Calculated properties

When the reaction O-SiHCl2* + NH3 → O-SiCl2(NH2)* + H2 (co-reactant's ligand exchange; following O-H* + SiHCl3 → O-SiHCl2* + HCl; the grafted Si is bonded to one O of the surface) on α-cristobalite SiO2(101) surface with 4.9 single silanol groups/nm² (lateral cell size 1.63 nm²) is calculated with r2SCAN+rVV10, the TS bond length of the new Si-N bond is 1.83 Å, the TS bond length of the new H-O bond is 1.46 Å, the hydrogen-hydrogen distance at the transition state for the bond the reaction forms is 0.91 Å, the TS bond length of the scissile N-H bond is 1.10 Å, the TS bond length of the scissile O-H bond is 1.33 Å and the TS bond length of the scissile Si-H bond is 1.89 Å. We ran r2SCAN+rVV10 on the reaction Si-H* + SiH2(NHtBu)2 → Si-NHtBu* + SiH3(NHtBu) (ligand's swap with surface hydrogen) on Si(100)-(2×1), with one H on each dimer atom (1.18 nm² cell) and found that its TS bond length of the new Si-N bond is 1.90 Å, its TS bond length of the new Si-H bond is 1.70 Å, its TS bond length of the scissile Si-H bond is 1.94 Å and its TS bond length of the scissile Si-N bond is 1.97 Å.